Calculated properties

Compound	Space group	Theory	Result
Ag2 Br6 In1 Rb1	#146	r2SCAN+rVV10 shifted to the HSE06 gap	calculated absorption edge offset above Eg 0.62 eV; E_onset (direct absorption, α = 10/μm) 3.68 eV; direct-transition absorption coefficient α(589 nm) 0.00 per μm; limiting efficiency of a 0.5-micrometre-thick solar cell based on the direct absorption spectrum 6.3 %
VOF₃ (vanadium(V) oxyfluoride)	#36	r2SCAN+rVV10	in-plane electron mass 2.5 m0; density of states effective mass for electrons 13 m0; electron effective density of states (Nc) at 300 K 1.1e+21 per cm³; ΔE to next CB 0.01 eV; effective mass of a hole (m*h) 15 m0; effective mass of holes within the layers 12 m0
SrF₂ (strontium fluoride)	#189	DFT (r2SCAN)	electron effective mass in the ab plane 0.71 m0; effective electron mass in the c direction 0.44 m0
Ba1 Ga1 Y1	#129	DFT (r2SCAN)	electric field gradient (EFG) Vzz at gallium nuclei 4.97 ×10²¹ V/m²; asymmetry parameter of the electric field gradient at Ga 0.00; Ga NQCC (absolute value) 20.6 MHz; Ga NQR frequency ν_NQR (highest line) 10.3 MHz
Ir2 La3	#164	DFT (r2SCAN)	perceptual lightness L* 73; a* -2; b* value -4; C* value in CIELAB color space 5
Ta2Pt9Cu	P4/mmm	DFT (r2SCAN)	shortest Ta–Pt bond length 2.69 Å; first-neighbor distance r(Pt–Pt) 2.77 Å; shortest Pt–Cu bond length 2.78 Å
Ge1 Mn2 O6 Zn1	#146	r2SCAN+U	density of states effective mass for electrons 4.0 m0; electron effective density of states (Nc) at 300 K 2e+20 per cm³; CB1–CB2 separation within the CBM spin channel 0.26 eV; E_CBM(opposite spin) − E_CBM 1.03 eV; effective mass of a hole (m*h) 1.6 m0; mh* (DOS) 3.1 m0
F6 In1 Ni1 Tl2	#225	r2SCAN+U	absolute value of the spin moment μS at the Ni site (SOC included) 1.67 μ_B; absolute value of the spin moment μS at the In site (SOC included) 0.16 μ_B; total spin mag. moment incl. SO coupling 1.00 μB per formula unit